Calculated properties

| Formula | Symmetry | System | experimental value | Theory | Result |
|---|---|---|---|---|---|
| inverse trirutile WV2O6(001) surface | - | 17.2 Å thick | - | DFT (r2SCAN) | electronic density of states near the Fermi level (within about 0.2 eV) 0.316 states/eV per atom; max. atomic spin moment m_s 1.671 μ_B |
| Si2CGe(100) surface | #5 | 6.9 Å thick | - | hybrid DFT (HSE06) | valence band maximum below the vacuum level 5.25 eV |
| intermetallic MgWRh6 | #123 | tungsten-site molybdenum, 1/4 substitution | - | DFT-PBEsol | energy of substitution 0.15 eV |
| intermetallic Yb7Au3 | #186 | neutral native ytterbium interstitial, periodic cell with 40 atoms | - | DFT (r2SCAN) | displacement d_max of the most displaced host atom 0.662 angstrom |
| intermetallic YPd9In2 | #123 | palladium-site nickel (site 4 of 4), 1/18 substitution | - | DFT (r2SCAN) | energy of substitution 0.80 eV |
| Zn13AgTi14O42 (zinc silver titanium oxide) | #146 | - | - | DFT-PBEsol | max. atomic spin moment m_s 0.391 μ_B |
| BaRa3F8 | Pm-3m | - | - | DFT-PBEsol | mean high-frequency relative permittivity 2.440; long-wavelength index of refraction (isotropic average) 1.562; optical birefringence (extraordinary minus ordinary) 0.000 |
| R-niobium pentoxide(010) surface | - | 9.6 Å thick | bulk Nb2O5 (amorphous): band gap 3.4 eV | BLYP | calculated electronic band gap 2.06 eV |
| intermetallic Au3In | #221 | neutral native gold interstitial, periodic cell with 32 atoms | - | DFT-PBEsol | electronic density of states near the Fermi level (within about 0.4 eV) 0.294 states/eV per atom |
| Ba2AuInO4 (barium gold indium oxide) | #123 | indium-site cadmium, 1/4 substitution | - | DFT-PBEsol | energy of substitution 2.43 eV |
| intermetallic CoCuSn4(11-20) surface | #166 | 4.4 Å thick | - | r²SCAN+rVV10 | surface energy σ 0.94 J m⁻² |
| K2Cu3Ge5O14 | P-1 | Ga substituting for Ge (site 3 of 3), 1 in 5 | - | HSEsol | calculated energy separation between the highest filled and lowest empty states 1.153 eV; net spin magnetisation per cell 2 μ_B; max. atomic spin moment m_s 0.716 μ_B |